Within r2SCAN, HfPd2Pt (space group #139) is found to have a nearest neighbours (Hf–Pt) of 2.81 Å and a nearest neighbours (Pd–Pd) of 2.81 Å.
Within r2SCAN, Y6MgCu2 (space group Immm) is found to have a nearest neighbours (Cu–Cu) of 2.46 Å, a nearest neighbours (Y–Cu) of 2.80 Å and a nearest neighbours (Y–Mg) of 3.12 Å.
PdCrO4 (space group #63) was studied in r2SCAN, where its nearest neighbours (Cr–O) equals 1.62 Å and its nearest neighbours (Pd–O) equals 2.09 Å.
Within r2SCAN, KMgGaF6 (space group #74) is found to have a nearest neighbours (Ga–F) of 1.87 Å, a nearest neighbours (Mg–F) of 1.93 Å and a nearest neighbours (K–F) of 2.70 Å.
CrGeMoO6 (space group #102) was studied in r2SCAN+U, where its nearest neighbours (Ge–O) equals 1.89 Å, its nearest neighbours (Mo–O) equals 1.94 Å and its nearest neighbours (Cr–O) equals 1.96 Å.
Within r2SCAN, Ca2InTaO6 (space group #12) is found to have a nearest neighbours (Ta–O) of 1.98 Å, a nearest neighbours (In–O) of 2.13 Å and a nearest neighbours (Ca–O) of 2.31 Å.
CrMnFeGe (space group #44) was studied in r2SCAN, where its nearest neighbours (Cr–Mn) equals 2.54 Å and its nearest neighbours (Fe–Ge) equals 2.62 Å.
W2MoTe2Se4 (space group #156) was studied in r2SCAN+rVV10, where its nearest neighbours (Mo–Se) equals 2.54 Å, its nearest neighbours (W–Se) equals 2.55 Å and its nearest neighbours (W–Te) equals 2.70 Å.
Within r2SCAN+rVV10, CsZnUTe3 (space group #63) is found to have a nearest neighbours (Zn–Te) of 2.64 Å, a nearest neighbours (U–Te) of 3.14 Å and a nearest neighbours (Cs–Te) of 3.81 Å.
MgIrPtGa (space group #216) was studied in r2SCAN, where its nearest neighbours (Ir–Ga) equals 2.66 Å and its nearest neighbours (Mg–Pt) equals 2.66 Å.
Zr2CN (space group #15) was studied in r2SCAN, where its nearest neighbours (Zr–C) equals 2.31 Å and its nearest neighbours (Zr–N) equals 2.32 Å.
strontium arsenate (space group #14) was studied in r2SCAN, where its nearest neighbours (As–O) equals 1.68 Å and its nearest neighbours (Sr–O) equals 2.45 Å.